r²SCAN with HSE06 band edges predicts that the W2B/InAs(110) interface (remark: this method failed its lab check) has a Schottky barrier to the conduction band of -0.62 eV and a Schottky barrier to the valence band of 0.87 eV.